Relaxed structures from a DFT study of a neutral S atom on Ge's site in clean Ge(111)-2×2 with adatoms

They can include metastable forms and reference structures, such as a clean host or a free molecule. Learned potentials proposed many of the starting structures, and made any amorphous part.

A slab (Ge122H12S), relaxed in r2SCAN+rVV10 with the first 36 atoms held:
135
Lattice="13.8573 0 0 6.9286 12.0007 0 0 0 30" pbc="T T F"
H 4.619 0 6
H 11.548 0 6
H 1.155 2 6
H 8.083 2 6
H 4.619 4 6
H 11.548 4 6
H 8.083 6 6
H 15.012 6 6
H 4.619 8.001 6
H 11.548 8.001 6
H 8.083 10.001 6
H 15.012 10.001 6
Ge 4.619 0 7.54
Ge 11.548 0 7.54
Ge 1.155 2 7.54
Ge 8.083 2 7.54
Ge 4.619 4 7.54
Ge 11.548 4 7.54
Ge 8.083 6 7.54
Ge 15.012 6 7.54
Ge 4.619 8.001 7.54
Ge 11.548 8.001 7.54
Ge 8.083 10.001 7.54
Ge 15.012 10.001 7.54
Ge 0 0 8.357
Ge 6.929 0 8.357
Ge 3.464 2 8.357
Ge 10.393 2 8.357
Ge 6.929 4 8.357
Ge 13.857 4 8.357
Ge 3.464 6 8.357
Ge 10.393 6 8.357
Ge 6.929 8.001 8.357
Ge 13.857 8.001 8.357
Ge 10.393 10.001 8.357
Ge 17.322 10.001 8.357
Ge 13.858 0.008 10.791
Ge 3.42 2 10.8
Ge 10.4 1.999 10.802
Ge 6.953 4.041 10.799
Ge 13.853 3.992 10.787
Ge 10.386 6.004 10.791
Ge 17.318 6.006 10.801
Ge 6.938 8 10.787
Ge 13.864 8.009 10.788
Ge 10.391 9.994 10.802
Ge 17.311 9.999 10.789
Ge 13.87 11.978 10.809
Ge 5.765 2.021 11.499
Ge 9.247 0 11.635
Ge 12.707 1.998 11.637
Ge 9.255 3.998 11.635
Ge 16.156 4.01 11.623
Ge 5.77 6.016 11.623
Ge 12.707 6.002 11.555
Ge 9.237 7.995 11.637
Ge 16.165 8.004 11.632
Ge 5.771 9.998 11.555
Ge 12.697 9.992 11.635
Ge 9.232 11.986 11.635
S 5.761 2.028 13.909
Ge 12.718 5.986 13.972
Ge 5.775 9.981 13.973
Ge 12.703 1.986 14.093
Ge 2.292 3.97 14.073
Ge 9.251 4.02 14.089
Ge 5.808 6.004 14.073
Ge 9.248 7.991 14.092
Ge 16.166 7.999 14.085
Ge 12.723 9.984 14.089
Ge 9.213 11.997 14.089
Ge 16.164 11.974 14.088
Ge 8.132 2.003 14.926
Ge 4.62 4.004 14.873
Ge 11.581 4.026 14.869
Ge 14.989 5.995 14.864
Ge 4.633 8.019 14.865
Ge 11.578 7.952 14.87
Ge 8.042 9.983 14.868
Ge 11.519 11.953 14.927
Ge 18.498 11.95 14.87
Ge 15.003 1.987 14.959
Ge 8.097 6.001 14.96
Ge 15.017 9.988 14.963
Ge 4.684 3.884 17.334
Ge 11.581 4.074 17.313
Ge 14.917 5.99 17.314
Ge 11.596 7.921 17.316
Ge 4.668 8.076 17.314
Ge 7.995 10.006 17.313
Ge 18.512 11.919 17.315
Ge 4.682 0.097 17.367
Ge 7.96 1.992 17.366
Ge 15.002 1.994 17.431
Ge 8.089 6.003 17.431
Ge 15.015 9.99 17.435
Ge 10.38 1.994 17.709
Ge 3.468 5.988 17.705
Ge 10.398 10.002 17.708
Ge 13.851 0.001 18.288
Ge 3.439 1.996 18.309
Ge 6.94 4.018 18.313
Ge 13.851 3.987 18.28
Ge 10.39 6 18.289
Ge 6.936 7.996 18.279
Ge 13.862 7.998 18.286
Ge 17.316 9.993 18.289
Ge 13.871 11.97 18.327
Ge 10.353 2.003 20.129
Ge 17.318 6.001 20.103
Ge 10.403 10.031 20.127
Ge 6.858 0.126 20.825
Ge 3.62 1.991 20.807
Ge 6.858 3.857 20.811
Ge 13.755 4.126 20.781
Ge 10.539 5.998 20.788
Ge 13.758 7.866 20.786
Ge 6.86 8.148 20.78
Ge 17.479 10.02 20.789
Ge 20.699 11.875 20.787
Ge 12.549 1.995 21.306
Ge 9.305 3.886 21.346
Ge 16.211 4.092 21.281
Ge 5.666 6.002 21.282
Ge 16.215 7.912 21.271
Ge 9.31 8.117 21.295
Ge 12.568 10 21.337
Ge 9.291 11.89 21.331
Ge 9.306 0.12 21.351
Ge 5.771 1.997 22.036
Ge 12.696 5.995 22.017
Ge 5.776 10.001 22.017
Ge 17.318 5.998 22.699
Ge 10.38 9.991 22.816
Ge 10.403 2.003 22.852

A slab (Ge122H12S), relaxed in r2SCAN+rVV10 with the first 36 atoms held:
135
Lattice="13.8573 0 0 6.9286 12.0007 0 0 0 30" pbc="T T F"
H 4.619 0 6
H 11.548 0 6
H 1.155 2 6
H 8.083 2 6
H 4.619 4 6
H 11.548 4 6
H 8.083 6 6
H 15.012 6 6
H 4.619 8.001 6
H 11.548 8.001 6
H 8.083 10.001 6
H 15.012 10.001 6
Ge 4.619 0 7.54
Ge 11.548 0 7.54
Ge 1.155 2 7.54
Ge 8.083 2 7.54
Ge 4.619 4 7.54
Ge 11.548 4 7.54
Ge 8.083 6 7.54
Ge 15.012 6 7.54
Ge 4.619 8.001 7.54
Ge 11.548 8.001 7.54
Ge 8.083 10.001 7.54
Ge 15.012 10.001 7.54
Ge 0 0 8.357
Ge 6.929 0 8.357
Ge 3.464 2 8.357
Ge 10.393 2 8.357
Ge 6.929 4 8.357
Ge 13.857 4 8.357
Ge 3.464 6 8.357
Ge 10.393 6 8.357
Ge 6.929 8.001 8.357
Ge 13.857 8.001 8.357
Ge 10.393 10.001 8.357
Ge 17.322 10.001 8.357
Ge 0.006 0.008 10.792
Ge 3.435 1.996 10.81
Ge 10.398 1.996 10.801
Ge 13.855 3.987 10.785
Ge 6.958 4.055 10.789
Ge 10.389 6.009 10.789
Ge 17.314 6.004 10.801
Ge 6.935 8.003 10.789
Ge 13.858 8.011 10.792
Ge 10.388 9.994 10.804
Ge 17.309 9.993 10.785
Ge 13.866 11.975 10.809
Ge 5.796 2.038 11.498
Ge 12.706 1.994 11.632
Ge 9.258 4.004 11.622
Ge 16.157 4.003 11.623
Ge 5.765 6.02 11.623
Ge 12.707 5.993 11.554
Ge 9.235 7.996 11.641
Ge 16.158 8 11.632
Ge 12.689 9.992 11.65
Ge 19.621 10.002 11.555
Ge 9.237 11.984 11.65
Ge 16.173 11.995 11.622
S 5.82 2.075 13.903
Ge 12.699 5.956 13.972
Ge 19.59 9.976 13.972
Ge 12.7 1.97 14.086
Ge 2.296 3.951 14.072
Ge 9.239 4.03 14.071
Ge 5.794 6.018 14.073
Ge 9.234 7.996 14.098
Ge 16.138 7.984 14.085
Ge 12.689 9.959 14.109
Ge 9.207 11.969 14.108
Ge 16.128 11.964 14.071
Ge 8.085 2.016 14.868
Ge 4.631 4.013 14.871
Ge 11.566 3.996 14.861
Ge 14.973 5.97 14.862
Ge 11.568 7.92 14.871
Ge 18.459 8.016 14.863
Ge 8 9.979 14.87
Ge 18.466 11.955 14.862
Ge 1.144 1.969 14.958
Ge 8.084 6.005 14.955
Ge 14.99 9.975 14.959
Ge 11.487 11.895 14.98
Ge 7.944 1.988 17.33
Ge 4.673 3.877 17.331
Ge 11.58 4.078 17.311
Ge 14.909 5.991 17.312
Ge 11.588 7.928 17.312
Ge 4.666 8.07 17.311
Ge 7.997 10.002 17.31
Ge 18.516 11.908 17.312
Ge 4.669 0.088 17.395
Ge 15 1.988 17.429
Ge 8.083 6.003 17.427
Ge 15.005 9.985 17.431
Ge 10.38 1.989 17.698
Ge 3.461 5.985 17.699
Ge 10.394 10.006 17.705
Ge 3.432 1.994 18.322
Ge 6.935 4.013 18.296
Ge 13.85 3.983 18.275
Ge 10.386 6.003 18.282
Ge 6.933 7.996 18.28
Ge 13.852 7.995 18.292
Ge 17.308 9.987 18.276
Ge 6.924 11.996 18.289
Ge 13.867 11.97 18.323
Ge 10.37 2 20.094
Ge 17.308 5.994 20.097
Ge 10.41 10.045 20.149
Ge 6.82 0.102 20.822
Ge 3.6 1.968 20.821
Ge 6.829 3.847 20.793
Ge 13.761 4.145 20.776
Ge 10.534 6.038 20.783
Ge 13.741 7.887 20.791
Ge 6.881 8.144 20.781
Ge 17.49 9.997 20.777
Ge 6.876 11.851 20.788
Ge 9.279 0.087 21.282
Ge 12.589 1.985 21.254
Ge 9.286 3.919 21.272
Ge 16.215 4.086 21.285
Ge 5.665 6.007 21.267
Ge 16.201 7.905 21.263
Ge 9.322 8.154 21.341
Ge 12.529 9.994 21.405
Ge 9.311 11.857 21.404
Ge 5.764 1.99 22.035
Ge 12.688 6.002 22.014
Ge 5.779 9.993 22.014
Ge 10.387 2 22.681
Ge 3.464 6.001 22.688
Ge 10.37 9.976 22.98
